Compound, Space group, Method, Largest ωLO among the polar modes [cm⁻¹]
cubic LiO2Rh, -, r2SCAN meta-GGA, 621
Na(C2H5O2N)(NO3), Cc, r2SCAN meta-GGA, 3428
Cu3S3Y, "P-31m, No. 162", r2SCAN meta-GGA, 315
cubic elpasolite cesium sodium yttrium fluoride, -, r2SCAN meta-GGA, 453
BaGa2Se4, "I422, No. 97", r2SCAN and r2SCAN+rVV10, 272
AsPtSb, "P213, No. 198", r2SCAN meta-GGA, 245
Ag2B2Se3S, C2, r2SCAN meta-GGA, 647
NbO4V, "C2/m, No. 12", r2SCAN+U and HSE06, 964
AsPSr2Zn, "Cmc21, No. 36", r2SCAN and r2SCAN+rVV10, 295
InSbSe, "Cm, No. 8", r2SCAN and r2SCAN+rVV10, 221
BaLa2S5Zn, "I4/mcm, No. 140", r2SCAN meta-GGA, 388
Ba2CaSe3, P-3m1, r2SCAN and r2SCAN+rVV10, 233
IrO6Sr3, "R-3, No. 148", r2SCAN and HSE06, 678
BaS5Sn2, "Pccn, No. 56", r2SCAN and r2SCAN+rVV10, 358
lutetium calcium oxyborate, "Cm, No. 8", r2SCAN meta-GGA, 1370
Ag2AlBiS4, "Pmn21, No. 31", r2SCAN meta-GGA, 482
alpha-aluminum hydride, -, r2SCAN meta-GGA, 1972
In4N12P6S, "Cm, No. 8", r2SCAN meta-GGA, 1265
ordered Hf0.75Zr0.25O2, "P1, No. 1", r2SCAN meta-GGA, 790
zircon-type thulium vanadate, -, r2SCAN meta-GGA, 976
B2Ba2NiO6, "C2/m, No. 12", r2SCAN+U and HSE06, 1329
Cl6Gd3N, "P-1, No. 2", r2SCAN and HSE06, 566
lead(IV) sulfide, "I4/mcm, No. 140", r2SCAN meta-GGA, 194
La3O16V4Y, "C222, No. 21", r2SCAN meta-GGA, 947